Computed values

Si (elemental silicon) [Fd-3m], carbon on the silicon site at the undissociated screw dislocation, Burgers vector 1/2⟨110⟩, line along ⟨110⟩, core structure: glide set, reconstructed with a double period, one defect per 15.4 Å of line; HSE06 on r²SCAN geometries (remark: the same calculation in r2SCAN missed its lab check); binding energy to the dislocation (positive if they attract, Fermi level 0.22 eV above the valence band): 0.29 eV; binding energy to the dislocation (positive if they attract, Fermi level 0.95 eV above the valence band): 0.29 eV